Calculated properties

r²SCAN with HSE06 band edges run on Hf3GeO8 (I-42m), interstitial H, in the growth that favours it most (remark: further charges may be stable) finished: energy of formation for net charge +1 with the electron chemical potential at the VBM = -1.69 eV, energy of formation for net charge -1 with the electron chemical potential at the VBM = 6.70 eV
r²SCAN with HSE06 band edges run on tetragonal SrTe₃O₈ (P4₂/m), Vac_Te defect, site 4j at 0.44 0.22 0, in the growth that favours it most (remark: further charges may be stable) finished: energy of formation for net charge -1 with the electron chemical potential at the VBM = 7.22 eV, energy of formation for net charge -2 with the electron chemical potential at the VBM = 8.36 eV, energy of formation for net charge -3 with the electron chemical potential at the VBM = 10.04 eV, energy of formation for net charge -4 with the electron chemical potential at the VBM = 11.83 eV